formula & symmetry & case & theory & remark & E_vac − E_CBM [eV] & lab value \\
\hline
Bi2Te2S & R3m, no. 160 & 2D form, 3 ML & DFT (PBEsol) & doubtful & 4.23 & - \\
Sn2S3Se & - & sheet & r2SCAN+D3(BJ)-ATM & - & 5.25 & - \\
wurtzite BP(10-10) surface & - & t_film = 5.5 Å & DFT (PBE) & - & 4.51 & - \\
corundum-type In2O3(0001) surface & R-3c, no. 167 & t_film = 4.9 Å & RPBE & - & 4.30 & In2O3 (Ia-3): electron affinity 4.5 eV \\
SnSb2S2Te2 & R3m, no. 160 & 2D form, 1-layer & r2SCAN meta-GGA & doubtful & 4.07 & - \\
CuPt-ordered Ga0.5Al0.5As(11-20) surface & R3m, no. 160 & t_film = 10.0 Å & HSE06 hybrid DFT & - & 4.20 & - \\
diamond (C) & - & (110) surface, 12.6-Å-thick slab passivated with hydrogen & PBE0@PBE & - & 0.52 & - \\
InF3 & R-3c & (11-20) surface, 5.4 Å film & DFT (PBEsol) & - & 6.15 & - \\
4H-SnS2 & - & 2D form, 5 ML & HSE06@PBE & doubtful & 5.13 & SnS2 (P-3m1): electron affinity 4.24 eV \\
WSeTe & P-3m1, no. 164 & 2D form, 4 ML & rev-vdW-DF2 & - & 3.67 & - \\
AlBN2(11-20) surface & P3m1, no. 156 & t_film = 4.3 Å & DFT (PBE) & - & 3.06 & - \\
CuBiOTe & P4/nmm & (100) surface, 8.1 Å film & DFT (PBE) & - & 3.69 & - \\
wurtzite MgS & P63mc & (10-10) surface, 7.0 Å film & DFT (PBEsol) & - & 3.25 & - \\
AgAlS2(11-20) surface & P3m1, no. 156 & t_film = 5.2 Å & DFT (PBEsol) & - & 4.65 & - \\
InSe & - & 2D form & r2SCAN meta-GGA & - & 4.27 & - \\
MoSSe & P-3m1, no. 164 & 2D form, 1-layer & SCAN & doubtful & 3.69 & - \\
zinc-blende CuCl & F-43m & (110) surface, 7.5 Å film & DFT (PBEsol) & - & 3.88 & - \\
wurtzite AlN(11-20) surface & - & t_film = 6.3 Å & DFT (PBEsol) & - & 3.14 & AlN (P63mc): electron affinity 1.9 eV \\
wulfenite (PbMoO4) & - & (001) surface, t_film = 12.3 Å & RPBE & - & 4.19 & - \\
ordered Si1.5Ge0.5C(110) surface & C222_1, no. 20 & t_film = 13.6 Å & DFT (PBE) & - & 4.01 & - \\
matlockite-type BaFCl(100) surface & P4/nmm, no. 129 & t_film = 11.1 Å & DFT-LDA & - & 1.45 & - \\
LiGaS2(010) surface & Pna2_1, no. 33 & t_film = 7.9 Å & DFT-LDA & - & 3.76 & - \\
GeSi2N4(010) surface & P2_1/m, no. 11 & t_film = 5.9 Å & PBE0@PBE & - & 3.71 & - \\
thortveitite-type Y2Si2O7(110) surface & - & t_film = 16.3 Å & vdW-DF-cx & - & 1.88 & - \\
ordered InAs0.5P0.5(11-20) surface & P3m1, no. 156 & t_film = 8.4 Å & r2SCAN+rVV10 & - & 3.90 & - \\
2H β-GaSe & - & 2D form, 2 ML & r2SCAN+D4 & - & 3.74 & GaSe (phase not stated): electron affinity 3.35 eV \\
h-WO3(11-20) surface & P6/mmm, no. 191 & t_film = 8.7 Å & DFT (PBE) & - & 6.15 & WO3 (P21/c): electron affinity 6.4 eV \\
ferroelectric LiNbO3(11-20) surface & R3c, no. 161 & t_film = 7.8 Å & DFT (PBE) & - & 4.12 & LiNbO3 (R3c): electron affinity 1.5 eV \\
orthorhombic Ag2SO4 & Fddd & (001) surface, 15.3 Å film & LAK & - & 4.75 & - \\
Ga2NAs(11-20) surface & P3m1, no. 156 & t_film = 3.6 Å & DFT (PBE) & - & 3.26 & - \\
GaAlInP3 & P3m1 & (11-20) surface, 4.0 Å film & HSE06 hybrid DFT & - & 3.41 & - \\
ordered MoSe1.25S0.75 & Cm, no. 8 & 2D form, 1-layer & r2SCAN+rVV10 & doubtful & 4.02 & - \\